Formula & Space group & System & experimental value & Theory & Remark & Result \\
\hline
orthorhombic CoVO$_3$ & Pnma, no. 62 & - & - & r2SCAN+rVV10 & - & maximum magnetic moment on an individual atom 2.39 Bohr magnetons; saturation magnetisation μ_0M_s 0.00 T; energy advantage of parallel spin alignment over the best alternative arrangement -43 meV per magnetic atom \\
orthorhombic MnTiI$_5$ & Ama2, no. 40 & - & - & r2SCAN+U & - & computed energy gap 1.20 eV \\
NiCoFeO4 & Imma & - & - & r2SCAN+U & - & D$_{calc}$ 5.73 g/cc; energy relative to the most stable decomposition products 9 meV per atom \\
rhombohedral bismuth orthoborate (BiBO$_3$) & R$\bar{3}$c, no. 167 & - & - & r²SCAN & - & D$_{calc}$ 6.81 g/cc; energy relative to the most stable decomposition products 16 meV per atom; atomization energy per atom 5.34 eV/atom \\
monoclinic Y$_2$MgB$_4$O$_{10}$ & P2$_1$/c, no. 14 & - & - & r²SCAN & - & computed energy gap 5.78 eV \\
monoclinic YCu$_3$O$_6$ & C2/m, no. 12 & - & - & r²SCAN & - & average volume per atom 12.8 A^3/atom \\
tetragonal ScNi$_4$Si$_4$ & P4/mmm, no. 123 & - & - & r²SCAN & - & formation energy per atom -0.46 eV/atom \\
orthorhombic titanium disulphide (TiS$_2$) & Ibam, no. 72 & - & TiS2 (C6 (CdI2 type), P-3m1): optical gap 0.7 eV (298 K, near-stoichiometric, slightly Ti-rich) & HSE06 & - & computed energy gap 1.88 eV \\
Rh2Cu & P-3m1 & - & - & PBE & - & magnetization M 0.00 Bohr magnetons per atom \\
trigonal Bi$_{11}$Sb & P3m1, no. 156 & - & - & HSE06 & - & computed energy gap 0.00 eV \\
TmAgSi & P-62m & - & - & r²SCAN & - & formation energy per atom -0.64 eV/atom \\
orthorhombic PrPtIn & Pnma, no. 62 & - & - & PBE & - & D$_{calc}$ 10.47 g/cc; energy relative to the most stable decomposition products 20 meV per atom; total density of states (TDOS) at E$_F$ 0.53 per eV per atom \\
tetragonal germanium ditelluride (GeTe$_2$) & I$\bar{4}$2d, no. 122 & - & - & r2SCAN+rVV10 & - & magnetization M 0.00 Bohr magnetons per atom \\
YInSe3 & R3m & - & - & r2SCAN+rVV10 & - & magnetization M 0.00 Bohr magnetons per atom \\
Li4MnH6 & Im-3m & - & - & r²SCAN & - & partial charge on hydrogen from Bader analysis -0.66 e \\
monoclinic Cu$_2$MgTiO$_4$ & C2/m, no. 12 & - & - & r²SCAN & - & D$_{calc}$ 4.83 g/cc; atomization energy per atom 5.39 eV/atom \\
hexagonal Zr$_3$Ni$_2$PtAl$_3$ & P$\bar{6}$2m, no. 189 & - & - & r²SCAN & - & bulk modulus B 151 GPa \\
monoclinic Mg$_2$Ta$_7$H$_{11}$ & C2/m, no. 12 & - & - & r²SCAN & - & D$_{calc}$ 11.57 g/cc; energy relative to the most stable decomposition products 93 meV per atom; atomization energy per atom 4.37 eV/atom; total density of states (TDOS) at E$_F$ 0.23 per eV per atom \\
LaH(CN2) & P21/m & - & - & PBEsol & - & magnetization M 0.00 Bohr magnetons per atom \\
wurtzite magnesium monosulfide & P6$_3$mc, no. 186 & - & MgS (Fm-3m): formation enthalpy -347 kJ/mol (298 K) & r²SCAN & - & formation energy per atom -1.65 eV/atom \\
ZnMnV4O8 & I-4 & - & - & r2SCAN+U & - & computed energy gap 1.13 eV \\
elemental silicon (Si) & - & - & - & PBE & - & formation energy per atom 0.00 eV/atom \\
rhombohedral silver bismuth sulphide (AgBiS$_2$) & R$\bar{3}$m, no. 166 & - & - & HSE06 & - & computed min. direct gap 1.84 eV \\
cubic PrMg$_3$Zn$_4$ & Im$\bar{3}$m, no. 229 & - & - & r²SCAN & - & formation energy per atom -0.07 eV/atom \\
Ag2BaGeS4 & I-42m & - & density 4.898 g/cm³ (tetragonal, calculated from X-ray cell) & r2SCAN+rVV10 & - & D$_{calc}$ 4.95 g/cc; energy relative to the most stable decomposition products -31 meV per atom; atomization energy per atom 4.05 eV/atom \\
TiTaO4 & P2/c & - & - & r²SCAN & the magnetic order is undecided & maximum magnetic moment on an individual atom 0.67 Bohr magnetons; saturation magnetisation μ_0M_s 0.17 T; absolute value of the spin polarization at E$_F$ 100 %; energy advantage of parallel spin alignment over the best alternative arrangement 1 meV per magnetic atom \\
monoclinic Rb$_2$Pd$_5$O$_{10}$ & C2/m, no. 12 & no spin & - & r²SCAN & - & D$_{calc}$ 4.94 g/cc; atomization energy per atom 3.69 eV/atom \\
monoclinic KBPO$_4$F & Cc, no. 9 & - & - & r²SCAN & - & computed energy gap 7.08 eV \\
cubic Ra$_2$BaPoO$_6$ & Fm$\bar{3}$m, no. 225 & - & - & HSE06 & - & formation energy per atom -1.97 eV/atom \\
rhombohedral CsBaBr$_3$ & R$\bar{3}$, no. 148 & - & - & HSEsol & - & formation energy per atom -2.22 eV/atom \\
HeLaOBr & P4/nmm & - & - & HSE06 & - & computed energy gap 5.66 eV \\
RbCuFe2O4 & P21 & - & - & r²SCAN & - & D$_{calc}$ 4.26 g/cc; energy relative to the most stable decomposition products 52 meV per atom; atomization energy per atom 4.63 eV/atom \\